1. zinc-blende CdTe [F-43m], I on Te's site next to a vacancy of Cd, charge -1, atom: Te with 3 Cd at 2.77 to 2.79 Å, 2.5 Å from the defect: r2SCAN ΔSCF (remark: such values missed their lab check, which had only other elements) Te 3d XPS chemical shift relative to the defect-free host -0.72 eV, Te 3d initial-state CLS vs. defect-free bulk -0.74 eV, final-state contribution to the Te 3d core-level shift relative to the perfect crystal 0.02 eV
2. cubic gallium(III) arsenide, Te at the As position paired with Zn at the Ga position, charge 0, atom: Te with 3 Ga at 2.65 Å and 1 Zn at 2.68 Å, part of the defect: HSE06 ΔSCF on r2SCAN geometries (remark: such values missed their lab check, which had only other elements; one k-point can split like atoms by about 0.3 eV) Te 3d binding energy minus that of tellurium substituting for arsenic in charge state +1 -0.45 eV